DFT results

Rb2MgSnSe4 (I-42m) by r2SCAN+rVV10 => electron density-of-states effective mass 0.39 m₀, conduction band effective density of states Nc at room temperature 6.2e+18 cm⁻³, splitting between the lowest and second-lowest conduction bands 2.26 eV, valence-band hole effective mass 1.2 m₀, density-of-states mass md* for holes 3.1 m₀, VB effective density of states at room temperature 1.4e+20 cm⁻³
CaMn2O(PO4)2 (Pnma) by r2SCAN+U => electron density-of-states effective mass 2.0 m₀, conduction band effective density of states Nc at room temperature 7.3e+19 cm⁻³, energy separation to the next conduction band of the same spin 0.00 eV, exchange splitting between the conduction band minima of the two spin channels 2.54 eV, valence-band hole effective mass 2.1 m₀, density-of-states mass md* for holes 6.3 m₀
K2Ni3S4 (Fddd) by r2SCAN => electron density-of-states effective mass 4.2 m₀, conduction band effective density of states Nc at room temperature 2.1e+20 cm⁻³, splitting between the lowest and second-lowest conduction bands 0.12 eV, valence-band hole effective mass 2.4 m₀, density-of-states mass md* for holes 5.6 m₀, VB effective density of states at room temperature 3.4e+20 cm⁻³
RbK(O2)2 (C2/m) by r2SCAN => electron density-of-states effective mass 2.0 m₀, conduction band effective density of states Nc at room temperature 7.4e+19 cm⁻³, energy separation to the next conduction band of the same spin 0.24 eV, exchange splitting between the conduction band minima of the two spin channels 4.12 eV, valence-band hole effective mass 3.5 m₀, density-of-states mass md* for holes 2.7 m₀